Computed values

Crystal & Case & Functional & Remark & Result \\
\hline
5-atom Ru cluster on the Rh(111) surface & lowest flat-lying form & PBEsol & - & shortest Ru-Ru distance in the cluster 2.44 Å; d$_{min}$ to surface Rh 2.49 Å; Q$_{Bader}$ of the cluster 0.48 e; cluster net spin magnetic moment from Hirshfeld analysis 0.0 Bohr magnetons; adhesion energy relative to the free cluster frozen in its supported geometry (positive = bound) 15.31 eV \\
2-atom Ru cluster on bare C54-TiSi2(001) & lowest form found, including any reaction with the surface & r2SCAN+rVV10 & may include a change of the surface itself; it reacts with the surface, and a lower structure may well be missing; the thin slab distorts; the surface is metastable, as it has a lower form & shortest Ru-Ru distance in the cluster 2.86 Å; d$_{min}$ to surface Si 2.26 Å; Q$_{Bader}$ of the cluster -2.20 e; cluster net spin magnetic moment from Hirshfeld analysis 0.0 Bohr magnetons; adhesion energy relative to the free cluster frozen in its supported geometry (positive = bound) 12.11 eV \\
2-atom ruthenium nucleus on the surface of monolayer WSe$_2$ & lowest heaped or upright form & r2SCAN+rVV10 & - & shortest Ru-Ru distance in the cluster 2.28 Å; d$_{min}$ to surface Se 2.42 Å; Q$_{Bader}$ of the cluster 0.21 e; cluster net spin magnetic moment from Hirshfeld analysis 5.0 Bohr magnetons; adhesion energy relative to the free cluster frozen in its supported geometry (positive = bound) 1.85 eV \\
adsorbed Ru2 cluster on the basal plane of monolayer 1T-HfS$_2$ & lowest flat-lying form & r2SCAN+rVV10 & - & shortest Ru-Ru distance in the cluster 2.55 Å; d$_{min}$ to surface S 2.28 Å; Q$_{Bader}$ of the cluster 0.24 e; cluster net spin magnetic moment from Hirshfeld analysis 1.5 Bohr magnetons; adhesion energy relative to the free cluster frozen in its supported geometry (positive = bound) 5.91 eV \\
Ru_6 cluster on graphene & lowest heaped or upright form & r2SCAN+rVV10 & - & shortest Ru-Ru distance in the cluster 2.42 Å; d$_{min}$ to surface C 2.23 Å; Q$_{Bader}$ of the cluster 0.77 e; cluster net spin magnetic moment from Hirshfeld analysis 7.0 Bohr magnetons; adhesion energy relative to the free cluster frozen in its supported geometry (positive = bound) 2.93 eV \\
3-atom Ru cluster on the bare MgO(100) surface & lowest flat-lying form & r2SCAN+rVV10 & its magnetic state differs between methods & shortest Ru-Ru distance in the cluster 2.36 Å; d$_{min}$ to surface O 2.09 Å; Q$_{Bader}$ of the cluster -0.40 e; cluster net spin magnetic moment from Hirshfeld analysis 7.6 Bohr magnetons; adhesion energy relative to the free cluster frozen in its supported geometry (positive = bound) 2.53 eV \\
a 3-atom Ru cluster on monolayer MoS2 & lowest heaped or upright form & r2SCAN+rVV10 & - & shortest Ru-Ru distance in the cluster 2.41 Å; d$_{min}$ to surface S 2.15 Å; Q$_{Bader}$ of the cluster 0.66 e; cluster net spin magnetic moment from Hirshfeld analysis 3.5 Bohr magnetons; adhesion energy relative to the free cluster frozen in its supported geometry (positive = bound) 4.39 eV \\
a 5-atom Ru cluster on monolayer h-BN & lowest heaped or upright form & r2SCAN+rVV10 & - & shortest Ru-Ru distance in the cluster 2.24 Å; d$_{min}$ to surface N 2.20 Å; Q$_{Bader}$ of the cluster 0.35 e; cluster net spin magnetic moment from Hirshfeld analysis 0.1 Bohr magnetons; adhesion energy relative to the free cluster frozen in its supported geometry (positive = bound) 2.23 eV \\
Ru_2/m-ZrO$_2$($\bar{1}$11) (clean surface) & lowest flat-lying form & r2SCAN+rVV10 & - & shortest Ru-Ru distance in the cluster 2.38 Å; d$_{min}$ to surface O 2.00 Å; Q$_{Bader}$ of the cluster 0.24 e; cluster net spin magnetic moment from Hirshfeld analysis 2.0 Bohr magnetons; adhesion energy relative to the free cluster frozen in its supported geometry (positive = bound) 4.21 eV \\
2-atom Ru cluster on the bare TaC(100) surface & lowest heaped or upright form & r2SCAN+rVV10 & - & shortest Ru-Ru distance in the cluster 2.25 Å; d$_{min}$ to surface C 2.18 Å; Q$_{Bader}$ of the cluster -0.24 e; cluster net spin magnetic moment from Hirshfeld analysis 2.7 Bohr magnetons; adhesion energy relative to the free cluster frozen in its supported geometry (positive = bound) 3.98 eV \\
a 2-atom Ru cluster on Co(0001) & lowest flat-lying form & RPBE & - & shortest Ru-Ru distance in the cluster 2.52 Å; d$_{min}$ to surface Co 2.38 Å; Q$_{Bader}$ of the cluster -0.23 e; cluster net spin magnetic moment from Hirshfeld analysis 3.5 Bohr magnetons; adhesion energy relative to the free cluster frozen in its supported geometry (positive = bound) 6.07 eV \\
a 5-atom Ru cluster on bare TiC(100) & lowest flat-lying form & r2SCAN+rVV10 & - & shortest Ru-Ru distance in the cluster 2.37 Å; d$_{min}$ to surface C 1.90 Å; Q$_{Bader}$ of the cluster -0.19 e; cluster net spin magnetic moment from Hirshfeld analysis 2.7 Bohr magnetons; adhesion energy relative to the free cluster frozen in its supported geometry (positive = bound) 14.14 eV \\
Ru_4 cluster on uncovered β-Si$_3$N$_4$(0001) & lowest heaped or upright form & r2SCAN+rVV10 & the surface is metastable, as it has a lower form & shortest Ru-Ru distance in the cluster 2.33 Å; d$_{min}$ to surface N 1.92 Å; Q$_{Bader}$ of the cluster 0.35 e; cluster net spin magnetic moment from Hirshfeld analysis 3.8 Bohr magnetons; adhesion energy relative to the free cluster frozen in its supported geometry (positive = bound) 11.97 eV \\
Ru_3/α-MoO$_3$(010) (clean surface) & lowest heaped or upright form & r2SCAN+rVV10 & an atom lies within the surface & shortest Ru-Ru distance in the cluster 2.46 Å; d$_{min}$ to surface O 1.94 Å; Q$_{Bader}$ of the cluster 2.40 e; cluster net spin magnetic moment from Hirshfeld analysis 1.9 Bohr magnetons; adhesion energy relative to the free cluster frozen in its supported geometry (positive = bound) 8.07 eV \\
a 5-atom Ru cluster on bare TiN(111), ending in Ti & lowest heaped or upright form & PBEsol & the slab's magnetism may be an artefact; the heaped form may be barely stable, or a saddle & shortest Ru-Ru distance in the cluster 2.23 Å; d$_{min}$ to surface Ti 2.47 Å; Q$_{Bader}$ of the cluster -2.39 e; cluster net spin magnetic moment from Hirshfeld analysis 1.2 Bohr magnetons; adhesion energy relative to the free cluster frozen in its supported geometry (positive = bound) 12.56 eV \\
a 4-atom Ru cluster on bare RuO2(110) & lowest heaped or upright form & PBEsol & the slab's magnetism may be an artefact & shortest Ru-Ru distance in the cluster 2.25 Å; d$_{min}$ to surface O 1.90 Å; Q$_{Bader}$ of the cluster 1.77 e; cluster net spin magnetic moment from Hirshfeld analysis 0.0 Bohr magnetons; adhesion energy relative to the free cluster frozen in its supported geometry (positive = bound) 10.52 eV \\